Simulation summary

crystal	case	theory	remark	density of states at the Fermi level [states/(eV atom)]	energy above the P-3m1 crystal [eV/atom]
Cu2Al3 in the amorphous state	melt-quench model	LDA on PBEsol geometries	a learned potential made the glass	0.31	0.091